Simulation summary

Compound; Space group; System; Theory; Result
cubic RuW₃; Fm-3m; in the unit cell of Nb₃Ru; WC; theoretical energy gap 0.00 eV
tetragonal V₂ZrN₃; P4/nmm; -; PET-OMat-S (machine-learned potential); ΔEf -1.21 eV per atom